Calculated properties

RPBE on rescaled PBEsol geometries run on copper (Fm-3m, no. 225), type A step (close-packed edge, {100}-type riser) between (111) terraces, unreconstructed, one layer high, from the vicinal (557) surface with terraces 12.4 Å wide (remark: such dipoles came out smaller than the few measured ones) finished: step dipole per period along the edge (positive values lower the work function) = 0.117 D
r2SCAN+rVV10 on rescaled PBEsol geometries run on ruthenium aluminide (Pm-3m, no. 221), surface step running in the [011] direction on the (100) facet with aluminum termination, unreconstructed, one layer high, from the vicinal (2 -1 1) surface with terraces 4.2 Å wide, second lowest-energy edge termination in PBEsol at midway chemical potentials, whose least coordinated atom is Al with 4 neighbours, with 1 more Al atom per period than the crystal and its terraces would have (remark: such dipoles came out smaller than the few measured ones) finished: step dipole per period along the edge (positive values lower the work function) = -0.554 D
LDA on rescaled PBEsol geometries run on nickel monoaluminide (Pm-3m, no. 221), surface step running in the [011] direction on the (100) facet with aluminum termination, unreconstructed, one layer high, from the vicinal (3 -1 1) surface with terraces 6.1 Å wide, second lowest-energy edge termination in PBEsol at midway chemical potentials, whose least coordinated atom is Al with 6 neighbours, stoichiometric (remark: rough, as it depends on the slab's thickness; such dipoles came out smaller than the few measured ones) finished: step dipole per period along the edge (positive values lower the work function) = 0.061 D